First-principles data

Within rev-vdW-DF2, the band of the scissor of OH2 bonded to Y (one mode per cell) at the reacting site after the step Y-O-H* + HfCl4 → Y-O-HfCl3* + HCl (earlier: YCp3 binds at O-H and loses Cp as CpH, then H2O replaces the grafted group's Cp with OH, releasing CpH (twice)) on α-cristobalite SiO2(101) surface with 4.9 single silanol groups per nm² (1.6 nm² surface cell) (remark: not checked against measurements; one OH had gained or lost an atom beforehand, which the equation doesn't show; the product may have lower forms) is found to have an infrared intensity (per cell, field normal to the surface) of 18 km/mol.